First-principles data

1. amorphous SiO2 with a methylated surface, used as a model of SiOCH, having 2.8 Si-CH3 and 1.4 OH per square nanometer, bis(ethylcyclopentadienyl)ruthenium adsorbed on a full inhibitor layer of pivalic acid (bound by tBuCOOH + OH* → C5H9O2* + H2O; 0.7 per nm²), 1.45 nm² supercell: HSE06-D3(BJ)//r2SCAN+rVV10 (remark: not checked against measurements; one patch of a glass that a learned potential made; the slab may have a lower form) non-dissociative adsorption energy (negative if bound) -0.84 eV
2. bare (100) face of TiN, bis(ethylcyclopentadienyl)ruthenium adsorbed on a full inhibitor layer of ethanol (bound by EtOH → C2H5O* + ½ H2; 6.7 per nm²), less one molecule per cell,, 1.78 nm² supercell: r2SCAN+rVV10 (remark: not checked against measurements; its electronic state is in doubt) non-dissociative adsorption energy (negative if bound) -0.74 eV
3. Cu2O(100) model of the Cu native oxide, with 5.6 bridging OH sites per nm², H2O adsorbed on a full inhibitor layer of 3-hexyne (bound by hexyne + H* → C6H11*; 2.8 per nm²), 1.43 nm² supercell: rev-vdW-DF2//r2SCAN+rVV10 (remark: r2SCAN+rVV10 missed its lab check on layers' densities and losses) non-dissociative adsorption energy (negative if bound) -0.48 eV
4. amorphous Al2O3 with 7.2 OH per 100 Å² of surface, Mo(CO)6 adsorbed on a full inhibitor layer of pyridine (bound by pyridine → pyridine*; 0.9 per nm²), 1.11 nm² supercell: r2SCAN+rVV10 (remark: not checked against measurements; one patch of a glass that a learned potential made; the slab has a lower form) non-dissociative adsorption energy (negative if bound) -0.89 eV
5. amorphous Si3N4 with 4.3 NH2 and 4.3 NH per nm², MoO2Cl2 adsorbed on a full inhibitor layer of butanoic acid (bound by nPrCOOH + NH2* → C4H7O2* + NH3; 4.3 per nm²), less one molecule per cell,, 1.16 nm² cell: optB88-vdW//r2SCAN+rVV10 (remark: not checked against measurements; one patch of a glass that a learned potential made; the slab has a lower form) non-dissociative adsorption energy (negative if bound) -0.88 eV
6. clean W(110), trimethylaluminium adsorbed on a full inhibitor layer of acetic acid (bound by AcOH → C2H3O2* + ½ H2; 7.4 per nm²), less one molecule per cell,, 1.48 nm² supercell: optB88-vdW//r2SCAN+rVV10 (remark: not checked against measurements; a better pose may have been missed; the inhibitors move aside, over an unknown barrier) non-dissociative adsorption energy (negative if bound) -0.16 eV
7. amorphous WO3, OH coverage 4.1 nm⁻² (native WOx model), trichloro(cyclopentadienyl)hafnium adsorbed, 1.46 nm² supercell: rev-vdW-DF2//r2SCAN+rVV10 (remark: not checked against measurements; one patch of a glass that a learned potential made) non-dissociative adsorption energy (negative if bound) -1.00 eV
8. clean Pt(111), tricarbonyl(trimethylenemethane)ruthenium adsorbed on a full inhibitor layer of aniline (bound by aniline → aniline*; 1.8 per nm²), less one molecule per cell,, 1.67 nm² supercell: rev-vdW-DF2//r2SCAN+rVV10 (remark: not checked against measurements) non-dissociative adsorption energy (negative if bound) -3.32 eV